DFT results

[r²SCAN+rVV10//rev-vdW-DF2] MoO2Cl2* → MoOCl2* + O* on I-precovered, Si-terminated Mo3Si(110) (5.9 I/nm²), 1.35 nm² cell (remark: the same calculation in rev-vdW-DF2 missed its lab check on clean surfaces' barriers; the barrier may be far too high, as the path may not begin at the reactant's lowest pose; the saddle has no imaginary mode on a rigid slab; the layer rearranges into a higher form than its reference, and a lower one may exist): activation barrier from the adsorbed reactant = 0.57 eV, energy of the transition state relative to the gas-phase reactant = -0.22 eV
[optB88-vdW//rev-vdW-DF2] reaction Ir(C2H4)2(acac)* → Ir(C2H4)2* + acac* on Ir(211) precovered with 6.6 CH3 per nm², 1.82 nm² cell, acac: acetylacetonate (remark: the same calculation in rev-vdW-DF2 missed its lab check on clean surfaces' barriers; the barrier may be far too high, as the path may not begin at the reactant's lowest pose; DFT didn't follow the whole path): activation barrier from the adsorbed reactant = 1.02 eV
[optB88-vdW//rev-vdW-DF2] cyclo[CH2CH2CH2CH2CH](ads) → cyclo[CH2CH2CH2CHCH](ads) + H(ads) over Al-terminated NiAl (100) (remark: the same calculation in rev-vdW-DF2 missed its lab check): activation barrier from the adsorbed reactant = 0.91 eV
[RPBE//rev-vdW-DF2] the reaction TaI5* → TaI4* + I* on Al-terminated Al3Ta(110) precovered with 17.2 Al per nm², 1.4 nm² cell (remark: the surface itself rearranges): activation barrier from the adsorbed reactant = 0.12 eV